DFT results

LiNd3SiS7 [P63] was studied in DD-r²SCANH (remark: 4f levels left out), where its difference between the lowest direct and fundamental band gaps (E_dir − Eg) in DD-r2SCANH equals 0.11 eV.
NdAlO3 [Imma, No. 74] was studied in r²SCAN (remark: 4f moments left out), where its total magnetic moment per atom equals 0.00 μ_B/atom.
A (061)-oriented surface of La5Sc [Cmcm, No. 63] was studied in LDA, where its γ_surf equals 0.95 J m-2.
Within r²SCAN, Li8Al [I4/mmm] is found to have a mass per unit volume of 0.80 g/cm3, a decomposition energy (negative if stable) of 27 meV atom⁻¹, a cohesive energy of 1.83 eV atom⁻¹ and a DOS at the Fermi level of 0.44 per eV per atom.
Within r²SCAN, BaPt63 [Fm-3m, No. 225] is found to have a mean atomic volume of 15.5 Å³/atom.
Within r²SCAN, MgMo2Si2 [P4/mbm, No. 127] (slab: large) (remark: +1.58 eV on another face) is found to have a DFT-r2SCAN adsorption energy of atomic carbon of 1.25 eV.
NaBiTi2O6 [I4mm, No. 107] was studied in DD-RSH-CAM with spin-orbit coupling, where its calculated difference between the lowest direct and fundamental band gaps (E_dir − Eg) in DD-RSH-CAM equals 0.41 eV.
Within r²SCAN, Ag3CuRh2O6 [C2/m] is found to have a compression modulus of 156 GPa.
Within r²SCAN+U, Ba5FeMo4O20 [I4_1/a, No. 88] is found to have a mass per unit volume of 4.83 g/cm3 and a decomposition energy (negative if stable) of 38 meV atom⁻¹.
Pm31YbN31S [P-1, No. 2] was studied in HSEsol (remark: 4f moments left out; the magnetic order is undecided), where its site magnetic moment (max.) equals 0.99 μB and its saturation magnetization equals 0.01 T.
Ta7Nb2Au4C6 [P2/m, No. 10] was studied in r²SCAN, where its mean atomic volume equals 13.9 Å³/atom.
SnNb2AsO7F [Pc, No. 7] was studied in r²SCAN+rVV10, where its layer exfoliation energy equals 31.7 meV/Å² and its exfoliation energy per unit area without the van der Waals term equals 15.6 meV/Å².
KIrO4 [I4_1/a, No. 88] was studied in HSE06, where its calculated bandgap energy equals 2.12 eV.
Within r²SCAN, Ag2CrS2F [P-3m1] is found to have a mass per unit volume of 5.92 g/cm3, a decomposition energy (negative if stable) of 202 meV atom⁻¹ and a cohesive energy of 3.53 eV atom⁻¹.
Within r²SCAN, Nb7Ru6B8 [Pm, No. 6] is found to have a mass per unit volume of 8.98 g/cm3, a decomposition energy (negative if stable) of 91 meV atom⁻¹, a cohesive energy of 6.88 eV atom⁻¹ and a DOS at the Fermi level of 0.40 per eV per atom.
Within LDA, Ni8P [Cmmm, No. 65] is found to have a mass per unit volume of 8.87 g/cm3 and a DOS at the Fermi level of 1.55 per eV per atom.
Cs2Ti2O5 [C2/m] was studied in r²SCAN+U+rVV10, where its shear modulus G equals 33 GPa and its Young's modulus equals 85 GPa.
Within r²SCAN+U, the (131) surface of Ni3Rh2O6 [C2/m] (on: cation) (remark: with the H2O split) is found to have a ΔE_ads(H2O) at a metal/metalloid cation site of -1.18 eV and a ΔΔE_ads(H2O − NH3) at a metal/metalloid ion site of 0.49 eV.
AcTh2NbO8 [I-42m, No. 121] was studied in r²SCAN, where its compression modulus equals 120 GPa.
Within r²SCAN+rVV10, SF6 [P-3m1, No. 164] is found to have a mass per unit volume of 2.92 g/cm3, a decomposition energy (negative if stable) of -664 meV atom⁻¹ and a cohesive energy of 3.16 eV atom⁻¹. As measured, SF6 (phase not stated) has a density of 2.863 g/cm³ (77.95 K).
Within r²SCAN, Ti6BAs2 [P-62m, No. 189] is found to have a shear modulus G of 105 GPa and a Young's modulus of 257 GPa.
Within r²SCAN, Cd2AlTaO6 [P21/c] is found to have a mass per unit volume of 8.07 g/cm3, a decomposition energy (negative if stable) of 8 meV atom⁻¹ and a cohesive energy of 5.52 eV atom⁻¹.
Within r²SCAN, a (010)-oriented surface of Zr3NbMoMnGe3 [P2_12_12_1, No. 19] is found to have a γ_surf of 1.99 J m-2.
Within r²SCAN+U+rVV10, Cr9Si2O15(CH3)2(BO3) [P-3, No. 147] is found to have a total magnetic moment per atom of 0.00 μ_B/atom.